Computed values

[HSE] Lu2Sc6CrN9 (R-3, No. 148): net magnetization = 0.00 μB/atom
[r2SCAN+rVV10] GeSb2S4 (R-3m): net magnetization = 0.00 μB/atom
[r2SCAN+U] NiSc2O4 (R-3m, No. 166) (remark: the magnetic order is undecided): net magnetization = 0.29 μB/atom
[r2SCAN+rVV10] Ag2Ta2Se5 (P21/c, No. 14): net magnetization = 0.00 μB/atom
[r²SCAN] GdAlO2 (P-3, No. 147) (remark: the magnetic order is undecided): net magnetization = 0.20 μB/atom
[r²SCAN] rocksalt VH (Fm-3m, No. 225): net magnetization = 0.07 μB/atom
[r²SCAN] Ba2ReO3N (Cmcm, No. 63) (remark: the magnetic order is undecided): net magnetization = 0.07 μB/atom
[r2SCAN+rVV10] Ir2SiO7 (P2221, No. 17) (remark: the magnetic order is undecided): net magnetization = 0.02 μB/atom
[r²SCAN] Ti2Se (Pnma): net magnetization = 0.00 μB/atom
[r²SCAN] RuAl2Sn4 (P4/mmm, No. 123): net magnetization = 0.00 μB/atom
[r2SCAN+rVV10] SnWO5 (P-1, No. 2): net magnetization = 0.00 μB/atom
[r²SCAN] Bi2CuO6 (P21/c, No. 14): net magnetization = 0.13 μB/atom